Compound & Symmetry & Case & Method & Oxygen-17 hyperfine interaction tensor eigenvalue closest to zero [MHz] & Principal component of A(¹⁷O) with the second-largest magnitude [MHz] & Largest-magnitude principal value of the ¹⁷O hyperfine tensor [MHz] & Core-polarization contribution to the ¹⁷O isotropic hyperfine coupling constant [MHz] \\
\hline
monoclinic hafnia & #14 & Si$_\text{Hf}$-N$_\text{i}$ complex, charge +2, spin 1/2, about C1 symmetry, nucleus: O with 1 Si at 1.64 Å and 2 Hf at 2.08 to 2.15 Å, 2.68 Å from the atom with the most spin & HSE06 & -1.34 & -1.38 & -8.66 & 1.71 \\